Compound	Symmetry	Case	Method	Linear thermal expansivity at 300 K by molecular dynamics using an interatomic potential corrected by density functional theory [ppm/K]
Co6 O25 Sr12 Zn2	#12	-	PET-OMat corrected by r2SCAN+U, by classical dynamics at 300 K	16.9
Ni2 Sc1 Si2	#139	temperature: 1600	PET-MAD corrected by r2SCAN, by classical dynamics at 300 K	11.9
calcite-type VBO3	-	-	PET-OMat corrected by r2SCAN, by classical dynamics at 300 K	8.2